DFT results

| compound | space group | system | method | remark | result |
|---|---|---|---|---|---|
| tetragonal Ta2ReGe | P4/nmm | - | r2SCAN | - | magnetization M 0.0 μB per atom |
| orthorhombic RbGeOF | Pna21 | - | HSE06 | - | V/N 24 Å³/atom |
| monoclinic CsRh3O6 | C2/m | (101)-oriented surface | r2SCAN | - | workfunction 3.6 eV |
| orthorhombic ZnBe4Se5 | Cmc21 | (530)-oriented surface | r2SCAN+rVV10 | - | γ_surf 0.6 J m⁻² |
| spinel LiTi2O4 | Fd-3m | (100) surface | r2SCAN | - | workfunction 2.6 eV |
| monoclinic Ba6Ti3Te2O18 | Cm | - | HSE06 | - | calculated band gap 3.8 eV |
| tetragonal Al2CS | I-42d | - | r2SCAN+rVV10 | - | magnetization M 0.0 μB per atom |
| Ba5Sb4Te3 | P-3m1 | - | r2SCAN+rVV10 | - | modulus of elasticity in shear 14 GPa; elastic modulus (E) 36 GPa |
| Y2FeOs3Si4 | P-4m2 | - | r2SCAN | - | modulus of elasticity in shear 88 GPa; elastic modulus (E) 224 GPa |
| MoTeO6 | Pc | - | r2SCAN+U | - | E_hull (compound itself excluded from the hull) 13 meV per atom |
| orthorhombic RhIn3Te | Pnma | (001)-oriented surface | PBEsol | perhaps lowered by a distortion | γ_surf 0.3 J m⁻² |
| Hg9Zn11Se16S4 | I-4 | - | G0W0 with spin-orbit coupling | - | calculated band gap 1.2 eV |
| Mo2GeC | P63/mmc | (20-23) surface | r2SCAN | - | γ_surf 1.7 J m⁻² |
| trigonal BeZrN2 | P3m1 | - | r2SCANh | - | formation energy per atom -1.4 eV per atom |
| rhombohedral KLiTlMgSbSe4 | R3m | - | r2SCAN+rVV10 | - | Eb (hydrogenic donor) 1.4 meV; effective donor Bohr radius aD 87.3 Å; static permittivity εs in the screened Coulomb potential of a point charge 63.9 |
| triclinic KHTe2O6F2 | P-1 | - | r2SCAN+rVV10 | - | compression modulus 32 GPa |
| monoclinic Ba3Cu2ScInO5Te2 | C2/m | - | an optimally tuned hybrid with spin-orbit coupling | - | calculated band gap 1.9 eV |
| rhombohedral ScTiO3 | R-3 | - | r2SCAN+U | - | calculated minimum vertical gap between the valence and conduction bands 1.44 eV |
| monoclinic Sr8Cu4(NO4)(AsO4)7 | Pm | - | PBEsol | - | maximum atomic magnetic moment μ_max 0.57 Bohr magnetons; magnetic polarization J 0.00 T; E(lowest non-FM order) − E(FM) -32 meV per magnetic atom |
| trigonal CaCu2S2 | P-3m1 | - | r2SCAN+rVV10 | - | density 4.55 g/cc; E_hull (compound itself excluded from the hull) 16 meV per atom; cohesive energy 4.44 eV per atom |
| orthorhombic Hf3CO4 | Pnma | - | r2SCAN | - | compression modulus 226 GPa |
| rhombohedral InGa3(BO3)4 | R-3 | - | r2SCAN+rVV10 | - | calculated band gap 4.6 eV |
| Co2Ge | Pnma | (100) surface | r2SCAN | - | workfunction 4.5 eV |
| Y3TaO7 | C2221 | - | HSE06 | with a line 83% as strong at 357 cm⁻¹ | HSE06 main Raman peak position in the region above 50 cm⁻¹ 803 1/cm |